First-principles data

hydroxylated α-cristobalite SiO2(101) with 4.9 single silanols per nm², reaction O-WCl4* + H2O → O-WCl3(OH)* + HCl (co-reactant's ligand exchange; following O-H* + WCl5 → O-WCl4* + HCl; the grafted W is bonded to one O and one OH of the surface), periodic surface cell, 1.63 nm² | r²SCAN+rVV10 (remark: the saddle may be that of another motion) | R(W-O) in the transition-state geometry, new bond 1.94 Å | R(H-O) in the transition-state geometry, new bond 0.98 Å | R(H-Cl) in the transition-state geometry, new bond 1.31 Å | TS bond length of the shorter of the two O–H bonds that are cleaved 1.84 Å | R(O-H) in the transition-state geometry, longer of the two bonds broken 2.51 Å | transition-state interatomic distance of the W–Cl bond broken in the reaction 2.68 Å